Pd₂PtCo (I-4m2) / r2SCAN / incompressibility: 195 GPa
In₅Sc₃ (Cmmm) / r2SCAN / elastic-constant Debye temperature T_D: 285.9 K